DFT results

With PBEsol, we obtain for orthorhombic MgLa3N (space group Pmmm) a density of states within about 0.2 eV of the Fermi energy of 1.104 states/eV per atom, a G_Hill of 21.67 GPa, a polycrystalline Young's modulus (Hill) of 55.71 GPa, a Poisson's ratio from the Hill-averaged bulk and shear moduli of 0.285, a polycrystalline longitudinal sound velocity of 3.577 km s⁻¹ and a transverse wave speed c_T in a polycrystalline solid of 1.961 km s⁻¹. Calculations on cubic Nb2WMo (space group Fm-3m) with PBEsol yield a density of states within about 0.2 eV of the Fermi energy of 0.573 states/eV per atom and a mean Fermi velocity ⟨v_F⟩ of 8.245 10⁵ m/s.